Computed values

When InNb3S6 (space group No. 193) is calculated with DFT (r2SCAN), the average Bader volume of In is 17.5 Å³, the average Bader volume of Nb is 13.3 Å³ and the average Bader volume of S is 23.8 Å³.
When La12Co7Al (space group No. 148) is calculated with DFT (r2SCAN), the average Bader volume of La is 32.4 Å³, the average Bader volume of Co is 22.0 Å³ and the average Bader volume of Al is 8.9 Å³.
We ran r²SCAN+U on CoSbF5 (space group No. 15) and found that its average Bader volume of Co is 9.5 Å³, its average Bader volume of Sb is 17.6 Å³ and its average Bader volume of F is 13.3 Å³.
We ran DFT (r2SCAN) on Ti2WZn (space group No. 123) and found that its average Bader volume of Ti is 10.7 Å³, its average Bader volume of W is 23.3 Å³ and its average Bader volume of Zn is 17.3 Å³.
We ran DFT (r2SCAN) on ScGaTeO6 (space group P-31c) and found that its average Bader volume of Sc is 8.7 Å³, its average Bader volume of Ga is 6.8 Å³, its average Bader volume of Te is 8.3 Å³ and its average Bader volume of O is 12.8 Å³.
When Ni2PtCu2Zn2 (space group No. 12) is calculated with DFT (r2SCAN), the average Bader volume of Ni is 11.2 Å³, the average Bader volume of Pt is 17.6 Å³, the average Bader volume of Cu is 11.7 Å³ and the average Bader volume of Zn is 11.1 Å³.
We ran r²SCAN+rVV10 on K3La2BiS6 (space group No. 12) and found that its average Bader volume of K is 21.2 Å³, its average Bader volume of La is 21.4 Å³, its average Bader volume of Bi is 22.6 Å³ and its average Bader volume of S is 34.6 Å³.
When YScCu10 (space group No. 47) is calculated with DFT (r2SCAN), the average Bader volume of Y is 15.1 Å³, the average Bader volume of Sc is 11.8 Å³ and the average Bader volume of Cu is 14.2 Å³.
When Cs3CdI5 (space group Pnma) is calculated with r²SCAN+rVV10, the average Bader volume of Cs is 41.0 Å³, the average Bader volume of Cd is 21.6 Å³ and the average Bader volume of I is 56.0 Å³.
When La3TeI7 (space group No. 156) is calculated with r²SCAN+rVV10, the average Bader volume of La is 23.3 Å³, the average Bader volume of Te is 52.3 Å³ and the average Bader volume of I is 53.8 Å³.
When Ba5Ga6O14 (space group No. 36) is calculated with DFT (r2SCAN), the average Bader volume of Ba is 24.1 Å³, the average Bader volume of Ga is 9.3 Å³ and the average Bader volume of O is 16.3 Å³.
We ran r²SCAN+U+rVV10 on TlFeScCl6 (space group No. 5) and found that its average Bader volume of Tl is 32.7 Å³, its average Bader volume of Fe is 10.9 Å³, its average Bader volume of Sc is 9.6 Å³ and its average Bader volume of Cl is 31.4 Å³.
We ran r²SCAN+rVV10 on NH4ZrF5·H2O (space group No. 14) and found that its average Bader volume of N is 15.6 Å³, its average Bader volume of H is 2.2 Å³, its average Bader volume of Zr is 9.2 Å³, its average Bader volume of O is 15.7 Å³ and its average Bader volume of F is 14.5 Å³.
We ran DFT (r2SCAN) on Pd5Zn2Al (space group No. 139) and found that its average Bader volume of Pd is 16.8 Å³, its average Bader volume of Zn is 10.9 Å³ and its average Bader volume of Al is 7.8 Å³.
When Ba2PtAuZn6 (space group No. 225) is calculated with DFT (r2SCAN), the average Bader volume of Ba is 29.2 Å³, the average Bader volume of Pt is 26.5 Å³, the average Bader volume of Au is 27.2 Å³ and the average Bader volume of Zn is 21.0 Å³.
We ran r²SCAN+rVV10 on magnesium telluride (MgTe) (space group No. 87) and found that its average Bader volume of Mg is 7.7 Å³ and its average Bader volume of Te is 62.0 Å³.
When Hf6Sn2P (space group No. 189) is calculated with DFT (r2SCAN), the average Bader volume of Hf is 17.6 Å³, the average Bader volume of Sn is 28.6 Å³ and the average Bader volume of P is 21.6 Å³.
When Rb2PbZnI6 (space group No. 146) is calculated with r²SCAN+rVV10, the average Bader volume of Rb is 31.5 Å³, the average Bader volume of Pb is 27.9 Å³, the average Bader volume of Zn is 17.4 Å³ and the average Bader volume of I is 55.1 Å³.
We ran r²SCAN+rVV10 on K2MgThTe4 (space group No. 10) and found that its average Bader volume of K is 22.4 Å³, its average Bader volume of Mg is 7.3 Å³, its average Bader volume of Th is 23.9 Å³ and its average Bader volume of Te is 51.3 Å³.
When Hg(PF6)Cl (space group No. 5) is calculated with r²SCAN+rVV10, the average Bader volume of Hg is 20.6 Å³, the average Bader volume of P is 2.2 Å³, the average Bader volume of Cl is 25.2 Å³ and the average Bader volume of F is 13.6 Å³.
We ran DFT (r2SCAN) on Sr3Cu4Sb4 (space group No. 71) and found that its average Bader volume of Sr is 18.8 Å³, its average Bader volume of Cu is 16.9 Å³ and its average Bader volume of Sb is 33.1 Å³.
We ran r²SCAN+rVV10 on Cs4NiP2S8 (space group P-1) and found that its average Bader volume of Cs is 37.9 Å³, its average Bader volume of Ni is 13.8 Å³, its average Bader volume of P is 10.2 Å³ and its average Bader volume of S is 32.3 Å³.
We ran r²SCAN+rVV10 on Ba2Sr3CaS6 (space group No. 12) and found that its average Bader volume of Ba is 26.3 Å³, its average Bader volume of Sr is 19.2 Å³, its average Bader volume of Ca is 14.6 Å³ and its average Bader volume of S is 35.9 Å³.
We ran DFT (r2SCAN) on Y5ON4 (space group No. 71) and found that its average Bader volume of Y is 13.2 Å³, its average Bader volume of O is 14.3 Å³ and its average Bader volume of N is 16.1 Å³.